Computed values

* fluorinated monoclinic HfO2(-111), with 18.3 F per nm², reaction Hf* + 4 F* + 4 Si(CH3)3(OCH3)(g) → Hf vacancy + Hf(OCH3)4(g) + 4 SiF(CH3)3(g) at a top Hf atom (originally bonded to 6 F; already out on the surface, 6.3 Å from its lattice site), in a rebuilt form of the surface, 1.31 nm² cell: r²SCAN+rVV10 (remark: this method missed its lab check on which materials etch; the surface has many rebuilt forms, and lower ones may exist; the surface is metastable, as it has a lower form) overall reaction energy per atom removed 2.29 eV
* fluorinated α-Al2O3(0001), with 15.3 F per nm², reaction Al* + 3 F* + 3 NH3(g) → Al vacancy + Al(NH2)3(g) + 3 HF(g) at a top Al atom (originally bonded to 3 O and 3 F), 1.37 nm² cell: RPBE//r²SCAN+rVV10 (remark: r2SCAN+rVV10 missed its lab check on which materials etch) overall reaction energy per atom removed 5.46 eV
* HfF4(-111), reaction Hf* + 4 F* + 2 Hhfac(g) → Hf vacancy + HfF2(hfac)2(g) + 2 HF(g) at a top Hf atom (originally bonded to 6 F), 1.78 nm² cell: HSE06-D3(BJ)//r²SCAN+rVV10 (remark: r2SCAN+rVV10 missed its lab check on which materials etch) overall reaction energy per atom removed 2.35 eV
* α-AlF3(01-12), six-coordinated site, reaction Al* + 3 F* + Hdmae(g) → Al vacancy + AlF2(dmae)(g) + HF(g) (dmae = 2-dimethylaminoethoxide) at a top Al atom (originally bonded to 6 F), 1.92 nm² surface cell: ωB97M-V//r²SCAN+rVV10 (remark: r2SCAN+rVV10 missed its lab check on which materials etch) overall reaction energy per atom removed 4.63 eV
* bulk LaCl3 (space group P63/m), etch reaction LaCl3(s) + HBr(g) → LaCl2Br(g) + HCl(g): HSE06-D3(BJ)//r²SCAN+rVV10 (remark: only r2SCAN+rVV10 has a lab check's verdict) overall reaction energy per atom removed 3.58 eV
* Y2O3(111) (bixbyite, Ia-3, fluorinated surface, 3.1 F/nm²), reaction Y* + 3 F* + 2 PMe3(g) → Y vacancy + YF3(PMe3)2(g) at a top Y atom (originally bonded to 3 O and 3 F), 1.94 nm² surface cell: ωB97M-V//r²SCAN+rVV10 (remark: not checked against measurements) overall reaction energy per atom removed 7.00 eV
* SnF4 (bulk) (space group I4/mmm), etch reaction SnF4(s) + NMe3(g) → SnF4(NMe3)(g): r²SCAN+rVV10 overall reaction energy per atom removed 0.48 eV
* GaF3 (bulk) (space group R-3c), etch reaction GaF3(s) + 3 H2O(g) → Ga(OH)3(g) + 3 HF(g): HSE06-D3(BJ)//r²SCAN+rVV10 (remark: only r2SCAN+rVV10 has a lab check's verdict) overall reaction energy per atom removed 3.14 eV
* bulk CuCl (space group F-43m), etch reaction CuCl(s) + pyridine(g) → CuCl(py)(g) (py = pyridine): HSE06-D3(BJ)//r²SCAN+rVV10 (remark: only r2SCAN+rVV10 has a lab check's verdict) overall reaction energy per atom removed 0.61 eV
* LiF (100), reaction Li* + F* + CH3COOH(g) → Li vacancy + Li(CH3COO)(g) + HF(g) at a top Li atom (originally bonded to 5 F), 1.18 nm² surface cell: r²SCAN+rVV10 (remark: this method missed its lab check on which materials etch) overall reaction energy per atom removed 3.79 eV
* β-ZrF4(100), reaction Zr* + 4 F* + iPrOH(g) → Zr vacancy + ZrF3(OiPr)(g) + HF(g) at a top Zr atom (originally bonded to 6 F), 1.54 nm² cell: RPBE//r²SCAN+rVV10 (remark: r2SCAN+rVV10 missed its lab check on which materials etch) overall reaction energy per atom removed 1.06 eV
* ScF3(100) at its fivefold site, reaction Sc* + 3 F* + Hacnac(g) → Sc vacancy + ScF2(acnac)(g) + HF(g) (acnac = 4-iminopent-2-en-2-olate) at a top Sc atom (originally bonded to 5 F), 1.62 nm² cell: rev-vdW-DF2//r²SCAN+rVV10 (remark: r2SCAN+rVV10 missed its lab check on which materials etch; includes a rearrangement of the surface; the vacancy's form may be peculiar to r2SCAN+rVV10) overall reaction energy per atom removed 4.52 eV
* TiO2 (bulk) (space group P42/mnm), etch reaction TiO2(s) + 4 CH3SH(g) → Ti(SCH3)4(g) + 2 H2O(g): HSE06-D3(BJ)//r²SCAN+rVV10 (remark: only r2SCAN+rVV10 has a lab check's verdict) overall reaction energy per atom removed 2.42 eV
* amorphous HfF4, reaction Hf* + 4 F* + 3 HNMe2(g) → Hf vacancy + HfF(NMe2)3(g) + 3 HF(g) at a top Hf atom (originally bonded to 6 F), 1.39 nm² cell: r²SCAN+rVV10 (remark: this method missed its lab check on which materials etch; one site of one small amorphous model) overall reaction energy per atom removed 6.44 eV
* CaF2 (111), reaction Ca* + 2 F* + 2 H2(g) → Ca vacancy + CaH2(g) + 2 HF(g) at a top Ca atom (originally bonded to 7 F), 1.52 nm² surface cell: ωB97M-V//r²SCAN+rVV10 (remark: r2SCAN+rVV10 missed its lab check on which materials etch) overall reaction energy per atom removed 10.99 eV
* SrF2 (111), reaction Sr* + 2 F* + 2 CH3OH(g) → Sr vacancy + Sr(OCH3)2(g) + 2 HF(g) at a top Sr atom (originally bonded to 7 F), 1.29 nm² surface cell: ωB97M-V//r²SCAN+rVV10 (remark: r2SCAN+rVV10 missed its lab check on which materials etch) overall reaction energy per atom removed 8.28 eV